We ran DFT (r2SCAN) on the (11-2) facet of HgCu2GeTeS3 (Cm) and found that its γ_surf is 0.39 J/m².
When the (20-21) facet of AgGdGe (P-62m) is calculated with DFT (r2SCAN), the γ_surf is 1.23 J/m².
We ran DFT (r2SCAN) on the (102) surface of Mg4NiPb (P4/nbm) (no spin) and found that its γ_surf is 0.69 J/m².
We ran DFT (PBEsol) on the (10-10) surface of Rh2BiSb (P-6m2) and found that its γ_surf is 1.02 J/m².
When the (10-10) facet of Sc4SbTe3 (P63/mmc) is calculated with DFT (r2SCAN), the γ_surf is 0.68 J/m².
We ran r²SCAN+rVV10 on the (11-20) facet of GaCd3SbTe3 (R3m) and found that its γ_surf is 0.38 J/m².
We ran DFT (r2SCAN) on the (031) surface of Sc7Co2Te2 (Imm2) and found that its γ_surf is 0.98 J/m².
We ran DFT (r2SCAN) on the (110) surface of Li2NiSi (F-43m) (no spin) and found that its γ_surf is 1.08 J/m².
When the (110) facet of HgTl2SiTe4 (I-42m) is calculated with r²SCAN+rVV10, the γ_surf is 0.30 J/m².
We ran DFT (r2SCAN) on the (111) facet of thortveitite-type Ca2As2O7 and found that its γ_surf is 0.82 J/m².
We ran DFT (r2SCAN) on the (100) facet of Zr3As (P42/n) and found that its γ_surf is 1.84 J/m².
We ran DFT (r2SCAN) on the (211) surface of Ti4Co4Ge7 (I4/mmm) (no spin) and found that its γ_surf is 1.76 J/m².